Within DFT (PBEsol), InIr (space group Pm-3m) is found to have a density of 15.37 g/cm³, a mean distance to the nearest neighbour of 2.783 Å, a lattice constant a of 3.213 Å and a mean distance from the Ir site to its 8 nearest neighbours of 2.783 Å.